DFT results

At the r2SCAN level, potassium lithium sulphate in P63 shows a per-axis rms displacement of K atoms from equilibrium at 298 K of 0.137 Å, a per-axis rms displacement of Li atoms from equilibrium at 298 K of 0.125 Å, a per-axis rms displacement of S atoms from equilibrium at 298 K of 0.099 Å and a per-axis rms displacement of O atoms from equilibrium at 298 K of 0.164 Å.
At the r2SCAN level, Ti2O(PO4)2 in P-1 shows a per-axis rms displacement of Ti atoms from equilibrium at 298 K of 0.087 Å, a per-axis rms displacement of P atoms from equilibrium at 298 K of 0.085 Å and a per-axis rms displacement of O atoms from equilibrium at 298 K of 0.113 Å.
According to r2SCAN, ordered Mg0.8Cd0.2S in I-4m2 has a per-axis rms displacement of Mg atoms from equilibrium at 298 K of 0.114 Å, a per-axis rms displacement of Cd atoms from equilibrium at 298 K of 0.126 Å and a per-axis rms displacement of S atoms from equilibrium at 298 K of 0.109 Å.
According to r²SCAN+rVV10, InAlSe3 in Cmc21 has a per-axis rms displacement of In atoms from equilibrium at 298 K of 0.119 Å, a per-axis rms displacement of Al atoms from equilibrium at 298 K of 0.112 Å and a per-axis rms displacement of Se atoms from equilibrium at 298 K of 0.110 Å.
At the r2SCAN level, Ag2ZnSiO4 in Pc shows a per-axis rms displacement of Ag atoms from equilibrium at 298 K of 0.148 Å, a per-axis rms displacement of Zn atoms from equilibrium at 298 K of 0.106 Å, a per-axis rms displacement of Si atoms from equilibrium at 298 K of 0.092 Å and a per-axis rms displacement of O atoms from equilibrium at 298 K of 0.117 Å.
According to r2SCAN, CuGaCl4 in P-42c has a per-axis rms displacement of Cu atoms from equilibrium at 298 K of 0.192 Å, a per-axis rms displacement of Ga atoms from equilibrium at 298 K of 0.145 Å and a per-axis rms displacement of Cl atoms from equilibrium at 298 K of 0.174 Å.
At the r2SCAN level, RbCuGaF6 in C2 shows a per-axis rms displacement of Rb atoms from equilibrium at 298 K of 0.144 Å, a per-axis rms displacement of Cu atoms from equilibrium at 298 K of 0.119 Å, a per-axis rms displacement of Ga atoms from equilibrium at 298 K of 0.114 Å and a per-axis rms displacement of F atoms from equilibrium at 298 K of 0.148 Å.
At the r²SCAN+rVV10 level, cadmium hydroxide chloride in P63mc shows a per-axis rms displacement of Cd atoms from equilibrium at 298 K of 0.132 Å, a per-axis rms displacement of O atoms from equilibrium at 298 K of 0.113 Å, a per-axis rms displacement of H atoms from equilibrium at 298 K of 0.192 Å and a per-axis rms displacement of Cl atoms from equilibrium at 298 K of 0.124 Å.
At the r²SCAN+rVV10 level, Ag2HgSiTe2Se2 in C2 shows a per-axis rms displacement of Ag atoms from equilibrium at 298 K of 0.223 Å, a per-axis rms displacement of Hg atoms from equilibrium at 298 K of 0.208 Å, a per-axis rms displacement of Si atoms from equilibrium at 298 K of 0.116 Å, a per-axis rms displacement of Te atoms from equilibrium at 298 K of 0.155 Å and a per-axis rms displacement of Se atoms from equilibrium at 298 K of 0.144 Å.
According to r²SCAN+rVV10, AsP in R-3m has a per-axis rms displacement of As atoms from equilibrium at 298 K of 0.098 Å and a per-axis rms displacement of P atoms from equilibrium at 298 K of 0.100 Å.
At the r²SCAN+rVV10 level, BaN in C2/m shows a per-axis rms displacement of Ba atoms from equilibrium at 298 K of 0.106 Å and a per-axis rms displacement of N atoms from equilibrium at 298 K of 0.124 Å.
At the r2SCAN level, kuksite (Pb3Zn3(TeO6)(PO4)2) shows a per-axis rms displacement of Pb atoms from equilibrium at 298 K of 0.110 Å, a per-axis rms displacement of Zn atoms from equilibrium at 298 K of 0.090 Å, a per-axis rms displacement of P atoms from equilibrium at 298 K of 0.083 Å, a per-axis rms displacement of Te atoms from equilibrium at 298 K of 0.074 Å and a per-axis rms displacement of O atoms from equilibrium at 298 K of 0.117 Å.
At the r2SCAN level, double perovskite NaPr2IrO6 shows a per-axis rms displacement of Na atoms from equilibrium at 298 K of 0.085 Å, a per-axis rms displacement of Pr atoms from equilibrium at 298 K of 0.076 Å, a per-axis rms displacement of Ir atoms from equilibrium at 298 K of 0.058 Å and a per-axis rms displacement of O atoms from equilibrium at 298 K of 0.087 Å.
At the r2SCAN level, scandium metaphosphate in Cc shows a per-axis rms displacement of Sc atoms from equilibrium at 298 K of 0.079 Å, a per-axis rms displacement of P atoms from equilibrium at 298 K of 0.079 Å and a per-axis rms displacement of O atoms from equilibrium at 298 K of 0.113 Å.
At the r2SCAN level, PdAsS in P213 shows a per-axis rms displacement of Pd atoms from equilibrium at 298 K of 0.077 Å, a per-axis rms displacement of As atoms from equilibrium at 298 K of 0.077 Å and a per-axis rms displacement of S atoms from equilibrium at 298 K of 0.083 Å.
At the r2SCAN level, tantalum digermanide in P6222 shows a per-axis rms displacement of Ta atoms from equilibrium at 298 K of 0.055 Å and a per-axis rms displacement of Ge atoms from equilibrium at 298 K of 0.066 Å.